{"compound": "MgSnVO3F3", "space_group": "#4", "method": "r2SCANh", "calculated energy gap [eV]": 2.23}
{"compound": "Y3GaN", "space_group": "#221", "method": "DFT-r2SCAN", "net magnetization [μB/atom]": 0.00}
{"compound": "Sc3GaO", "space_group": "#221", "method": "DFT-r2SCAN", "net magnetization [μB/atom]": 0.00}
{"compound": "LiLuF4", "space_group": "P-42c", "method": "DFT-r2SCAN", "remark": "without LO-TO splitting", "maximum zone-center phonon frequency (no LO-TO splitting) [cm^-1]": 509}